First-principles data

HSE06-D3(BJ)//r²SCAN+rVV10 run on clean InP(111)A-2×2, reaction H2O(g) → OH* + H* (dissociative adsorption; OH goes to the In atom and H to the P atom) at two bonded surface atoms (bare In and bare P), 1.80 nm² cell (remark: r2SCAN+rVV10 missed its lab check on barriers) finished: Ea from the adsorbed state = 1.21 eV, apparent activation energy (TS relative to the separated reactants) = 0.72 eV, ΔE‡_rev = 0.96 eV